Simulation summary

According to EAM (force field), TaW7 (space group Cmmm) has a bulk modulus B0 of 293 GPa.